Calculated properties

At the WC level, Ga4P3As in Amm2 shows a computed width of the largest electronic gap close to E_F of 1.335 eV and a computed ε(lowest unoccupied) − ε(highest occupied) of 1.335 eV. In experiments on GaP0.75As0.25 (alloy, F-43m), the band gap is 2.12 eV (300 K, indirect, single-crystal epitaxial film, optical measurement).
At the PBEsol level, a Cu_Co center (6-fold site) in Co2PdNiGe4 in Pm (25% Cu) shows a unit-cell parameter a of 5.503 Å, a unit cell dimension b of 3.354 Å, a lattice parameter c of 5.960 Å, an average nearest-neighbor distance at the 6-coordinate dopant site of 2.443 Å and a relative change in volume per atom of 1.327 %.
At the PBE level, a neutral Va_Hf center in CuHf2Sb3 in P-4m2 (24-atom cell, from the pure elements) shows a ΔE_f of 2.3 eV.
According to PET-OMAD-S (machine-learned potential), TiMoN in I-4m2 has a min. optical phonon freq. at Γ (imag. as negative) of 185.3 cm-1.
According to PBEsol, the Sr3CrN3(0001) surface in P63/m (5.2 Å film) has a computed lowest direct band-gap energy E_dir of 0.458 eV.
According to PBE, the CoCu2(001) surface in I4/mmm (11.2 Å film) has an E_vac − E_F of 4.5 eV.
At the PBE level, the CsRbPtCl6(110) surface in F-43m (11.0 Å film) shows an E_vac − E_VBM of 6.8 eV.
At the HSE06 level, a neutral Mg vacancy (site 2 of 2) in Mg2CdZnO4 in P3m1 (32-atom cell) shows a computed width of the largest electronic gap close to E_F of 1.365 eV, a computed ε(lowest unoccupied) − ε(highest occupied) of 0.523 eV, a total spin moment m_s of the cell of 2 μB and a largest atomic spin magnetic moment of 0.518 μB.
According to MEAM (force field), the (11-20) surface of L11 PtCu in R-3m (5.5 Å film) has a γ_surf of 2.0 J m-2.
According to PBE, the (11-20) facet of ZnSiN2 (zinc silicon nitride) in R3m (9.2 Å film) has an E_vac − E_VBM of 5.4 eV.
According to PBE+D3, the AgLiS(100) surface in Cmcm (6.8 Å film) has an electron affinity χ of 2.8 eV.
According to PBEsol, a neutral Se_S center (next to 3 Cd and 3 Pb) in Pb2CdS2Se in P3m1 (24-atom cell, from the pure elements) (remark: doubtful: it includes the strain energy of another functional's geometry) has a ΔE_f of 0.0 eV.
At the HSE06+D3(BJ)-ATM level, a neutral Va_Sn center in SnO2 (tin dioxide) in Pbca (48-atom cell) (remark: doubtful) shows a computed width of the largest electronic gap close to E_F of 0.757 eV. Experimentally, undoped SnO2 (P42/mnm) has a band gap of 3.6 eV (bulk).
According to PBEsol, the In2AlAs2Sb(11-20) surface in P3m1 (8.6 Å film) has a γ_surf of 0.5 J m-2.
According to PBE, the (100) facet of Cs2S3 (dicesium trisulfide) in Cmc21 (3.9 Å film) has an E_vac − E_VBM of 4.2 eV.
At the MACE-MPA-0 (machine-learned potential) level, a neutral Sn vacancy in a sheet of SnPtSe4 (under -2% of biaxial strain in its plane, 36-atom cell, from the pure elements) shows a ΔE_f of 2.7 eV.